Compound & Space group & Theory & Remark & ΔE relative to P2/m [meV atom⁻¹] \\
\hline
MnFe3 & P-6m2 & DFT (PBEsol) & doubtful & -91.16 \\
CoAsO$_{4}$ & Pnc2, no. 30 & RPA@r²SCAN & - & -32.36 \\